crystal  space group  functional  result
InNiSe$_2$  Cc  r2SCAN meta-GGA  electrons per atom (filled shells, Ni 3d) 8.8; band centre from the Fermi level (filled shells, Ni 3d) -1.99 eV; electrons per atom (filled shells, In 5s) 1.1; band centre from the Fermi level (filled shells, In 5s) -6.63 eV; electrons per atom (filled shells, In 5p) 1.5; electrons per atom (filled shells, Se 4p) 4.6
indium(I) chloride  Cmcm  r2SCAN+rVV10  electrons per atom (filled shells, In 5s) 1.7; band centre from the valence band top (filled shells, In 5s) -3.43 eV; electrons per atom (filled shells, In 5p) 1.0; electrons per atom (filled shells, Cl 3p) 5.4; band centre from the valence band top (filled shells, Cl 3p) -4.05 eV
Ag$_2$Pt$_7$Sr$_3$  R$\bar{3}$m  r2SCAN meta-GGA  electrons per atom (filled shells, Pt 5d) 9.2; band centre from the Fermi level (filled shells, Pt 5d) -3.00 eV; electrons per atom (filled shells, Ag 4d) 9.8; band centre from the Fermi level (filled shells, Ag 4d) -4.92 eV
Ag$_2$Y$_3$  I4/mmm  r2SCAN meta-GGA  electrons per atom (filled shells, Y 4d) 2.1; band centre from the Fermi level (filled shells, Y 4d) -1.47 eV; electrons per atom (filled shells, Ag 4d) 9.7; band centre from the Fermi level (filled shells, Ag 4d) -5.21 eV
AmCuTlSe$_3$  Cmcm  r2SCAN+rVV10  electrons per atom (filled shells, Am 5f) 6.4; band centre from the Fermi level (filled shells, Am 5f) -0.95 eV; electrons per atom (filled shells, Se 4p) 4.4; band centre from the Fermi level (filled shells, Se 4p) -2.49 eV
Ga$_3$In$_8$Ba$_3$  C2/m  r2SCAN meta-GGA  electrons per atom (filled shells, Ba 5p) 5.9; band centre from the Fermi level (filled shells, Ba 5p) -13.82 eV; electrons per atom (filled shells, In 5s) 1.2; band centre from the Fermi level (filled shells, In 5s) -5.30 eV; electrons per atom (filled shells, In 5p) 2.1; band centre from the Fermi level (filled shells, In 5p) -2.82 eV
Ru$_6$Li$_2$NaO$_{12}$  P$\bar{6}$  r2SCAN meta-GGA  electrons per atom (filled shells, Ru 4d) 6.2; band centre from the Fermi level (filled shells, Ru 4d) -3.25 eV; electrons per atom (filled shells, O 2p) 4.9; band centre from the Fermi level (filled shells, O 2p) -5.13 eV
Ga$_4$Ir$_3$La  P4/mmm  r2SCAN meta-GGA  electrons per atom (filled shells, Ga 4s) 1.1; band centre from the Fermi level (filled shells, Ga 4s) -7.03 eV; electrons per atom (filled shells, Ga 4p) 2.0; band centre from the Fermi level (filled shells, Ga 4p) -3.92 eV
Sr3NiOs2O9  P-3m1  r2SCAN+U  electrons per atom (filled shells, Ni 3d) 8.1; band centre from the valence band top (filled shells, Ni 3d) -4.02 eV; electrons per atom (filled shells, Os 5d) 5.3; band centre from the valence band top (filled shells, Os 5d) -4.87 eV; electrons per atom (filled shells, O 2p) 5.1; band centre from the valence band top (filled shells, O 2p) -4.06 eV
GaPdNiLa  R3m  r2SCAN meta-GGA  electrons per atom (filled shells, Pd 4d) 9.2; band centre from the Fermi level (filled shells, Pd 4d) -3.65 eV; electrons per atom (filled shells, Ga 4s) 1.2; band centre from the Fermi level (filled shells, Ga 4s) -7.02 eV; electrons per atom (filled shells, Ga 4p) 2.3; band centre from the Fermi level (filled shells, Ga 4p) -2.85 eV
Sc$_3$PS$_2$  P$\bar{3}$m1  r2SCAN meta-GGA  electrons per atom (filled shells, Sc 3d) 1.9; band centre from the Fermi level (filled shells, Sc 3d) -3.60 eV; electrons per atom (filled shells, P 3p) 4.1; band centre from the Fermi level (filled shells, P 3p) -3.57 eV; electrons per atom (filled shells, S 3p) 4.8; band centre from the Fermi level (filled shells, S 3p) -5.51 eV
La$_4$SbAs$_2$Se  P2/m  r2SCAN+rVV10  electrons per atom (filled shells, La 5d) 2.0; electrons per atom (filled shells, La 4f) 0.2; band centre from the Fermi level (filled shells, La 4f) -2.09 eV; electrons per atom (filled shells, Sb 5s) 1.5; band centre from the Fermi level (filled shells, Sb 5s) -9.02 eV; electrons per atom (filled shells, Sb 5p) 3.7
iridium sesquisulfide  Pbcn  r2SCAN meta-GGA  electrons per atom (filled shells, Ir 5d) 7.6; band centre from the valence band top (filled shells, Ir 5d) -3.17 eV; electrons per atom (filled shells, S 3p) 4.4; band centre from the valence band top (filled shells, S 3p) -4.89 eV
Zn$_4$IrNi$_7$  P$\bar{1}$  r2SCAN meta-GGA  electrons per atom (filled shells, Ni 3d) 9.0; band centre from the Fermi level (filled shells, Ni 3d) -1.72 eV; electrons per atom (filled shells, Ir 5d) 8.2; band centre from the Fermi level (filled shells, Ir 5d) -3.48 eV; electrons per atom (filled shells, Zn 3d) 10; band centre from the Fermi level (filled shells, Zn 3d) -7.47 eV
In$_2$Ni$_6$C  P4/mmm  r2SCAN meta-GGA  electrons per atom (filled shells, C 2p) 3.5; band centre from the Fermi level (filled shells, C 2p) -5.95 eV
Sr2Pt4Ga3P  P-4m2  r2SCAN meta-GGA  electrons per atom (filled shells, Pt 5d) 9.1; band centre from the Fermi level (filled shells, Pt 5d) -3.67 eV; electrons per atom (filled shells, Ga 4s) 1.4; band centre from the Fermi level (filled shells, Ga 4s) -6.83 eV; electrons per atom (filled shells, Ga 4p) 2.3; band centre from the Fermi level (filled shells, Ga 4p) -3.45 eV
C10H12N4O3  P21  r2SCAN+rVV10  electrons per atom (filled shells, C 2p) 2.6; band centre from the valence band top (filled shells, C 2p) -5.09 eV; electrons per atom (filled shells, H 1s) 0.7; band centre from the valence band top (filled shells, H 1s) -5.41 eV; electrons per atom (filled shells, O 2p) 4.7; band centre from the valence band top (filled shells, O 2p) -3.11 eV
HfMnF$_6$  Fm$\bar{3}$m  r2SCAN+U  electrons per atom (filled shells, Mn 3d) 5.1; band centre from the valence band top (filled shells, Mn 3d) -1.25 eV; electrons per atom (filled shells, Hf 5d) 1.4; band centre from the valence band top (filled shells, Hf 5d) -5.04 eV; electrons per atom (filled shells, F 2p) 5.6; band centre from the valence band top (filled shells, F 2p) -4.12 eV
Hf4FeRu3  Pmmm  r2SCAN meta-GGA  electrons per atom (filled shells, Hf 5d) 2.9; band centre from the Fermi level (filled shells, Hf 5d) -2.89 eV; electrons per atom (filled shells, Fe 3d) 6.9; band centre from the Fermi level (filled shells, Fe 3d) -1.70 eV; electrons per atom (filled shells, Ru 4d) 7.4; band centre from the Fermi level (filled shells, Ru 4d) -2.88 eV
Ni$_{15}$Ca$_5$B$_4$  P6$_3$/mmc  r2SCAN meta-GGA  electrons per atom (filled shells, Ni 3d) 8.9; band centre from the Fermi level (filled shells, Ni 3d) -1.92 eV; electrons per atom (filled shells, B 2p) 2.8; band centre from the Fermi level (filled shells, B 2p) -4.32 eV
ScRu2Ga2  P4/mbm  r2SCAN meta-GGA  electrons per atom (filled shells, Sc 3d) 1.7; band centre from the Fermi level (filled shells, Sc 3d) -2.33 eV; electrons per atom (filled shells, Ru 4d) 7.5; band centre from the Fermi level (filled shells, Ru 4d) -2.34 eV; electrons per atom (filled shells, Ga 4s) 1.0; band centre from the Fermi level (filled shells, Ga 4s) -7.57 eV
Sr2RhPt3In4  P-4m2  r2SCAN meta-GGA  electrons per atom (filled shells, Rh 4d) 8.6; band centre from the Fermi level (filled shells, Rh 4d) -1.95 eV; electrons per atom (filled shells, Pt 5d) 9.2; band centre from the Fermi level (filled shells, Pt 5d) -3.19 eV; electrons per atom (filled shells, In 5s) 1.3; band centre from the Fermi level (filled shells, In 5s) -5.86 eV
Ba$_3$GeO  I4/mcm  r2SCAN+rVV10  electrons per atom (filled shells, Ba 5p) 5.9; band centre from the valence band top (filled shells, Ba 5p) -13.98 eV; electrons per atom (filled shells, Ge 4s) 1.7; band centre from the valence band top (filled shells, Ge 4s) -7.14 eV; electrons per atom (filled shells, Ge 4p) 4.2; band centre from the valence band top (filled shells, Ge 4p) -0.98 eV
CoAg$_2$CaF$_6$  P2$_1$/c  r2SCAN+U  electrons per atom (filled shells, Ag 4d) 10; band centre from the valence band top (filled shells, Ag 4d) -0.97 eV; electrons per atom (filled shells, Co 3d) 7.1; band centre from the valence band top (filled shells, Co 3d) -2.12 eV; electrons per atom (filled shells, F 2p) 5.7; band centre from the valence band top (filled shells, F 2p) -3.94 eV
K2RuONBr5  Pnma  r2SCAN+rVV10  electrons per atom (filled shells, K 3p) 6.0; band centre from the valence band top (filled shells, K 3p) -12.59 eV; electrons per atom (filled shells, Ru 4d) 6.5; band centre from the valence band top (filled shells, Ru 4d) -2.53 eV; electrons per atom (filled shells, O 2p) 3.9; band centre from the valence band top (filled shells, O 2p) -7.18 eV
UAl2Si  P4/mmm  r2SCAN meta-GGA  electrons per atom (filled shells, U 6d) 3.5; band centre from the Fermi level (filled shells, U 6d) -3.37 eV; electrons per atom (filled shells, U 5f) 3.0; band centre from the Fermi level (filled shells, U 5f) -0.97 eV; electrons per atom (filled shells, Al 3p) 1.7; band centre from the Fermi level (filled shells, Al 3p) -3.36 eV
BiP$_2$O$_6$  Cmcm  r2SCAN meta-GGA  electrons per atom (filled shells, O 2p) 4.8; band centre from the Fermi level (filled shells, O 2p) -5.26 eV
GaPtYLa  Amm2  r2SCAN meta-GGA  electrons per atom (filled shells, La 5d) 2.2; band centre from the Fermi level (filled shells, La 5d) -2.13 eV; electrons per atom (filled shells, La 4f) 0.2; band centre from the Fermi level (filled shells, La 4f) -1.86 eV; electrons per atom (filled shells, Y 4d) 1.8; band centre from the Fermi level (filled shells, Y 4d) -2.02 eV
Pd$_2$Mg$_2$Ca  I4/mmm  r2SCAN meta-GGA  electrons per atom (filled shells, Pd 4d) 9.7; band centre from the Fermi level (filled shells, Pd 4d) -3.02 eV
CaGa4O7  Pmn21  r2SCAN meta-GGA  electrons per atom (filled shells, Ga 4s) 0.5; band centre from the valence band top (filled shells, Ga 4s) -5.10 eV; electrons per atom (filled shells, Ga 4p) 0.8; band centre from the valence band top (filled shells, Ga 4p) -2.97 eV; electrons per atom (filled shells, O 2p) 5.0; band centre from the valence band top (filled shells, O 2p) -1.83 eV
Ru$_6$TiSi$_5$  Cmmm  r2SCAN meta-GGA  electrons per atom (filled shells, Ti 3d) 2.8; band centre from the Fermi level (filled shells, Ti 3d) -3.67 eV; electrons per atom (filled shells, Ru 4d) 7.5; band centre from the Fermi level (filled shells, Ru 4d) -3.76 eV; electrons per atom (filled shells, Si 3p) 2.6; band centre from the Fermi level (filled shells, Si 3p) -5.63 eV
SrCo$_3$C$_4$O$_{12}$  R3  r2SCAN+U  electrons per atom (filled shells, Co 3d) 7.2; band centre from the valence band top (filled shells, Co 3d) -2.43 eV; electrons per atom (filled shells, C 2p) 1.4; band centre from the valence band top (filled shells, C 2p) -6.71 eV; electrons per atom (filled shells, O 2p) 4.9; band centre from the valence band top (filled shells, O 2p) -3.87 eV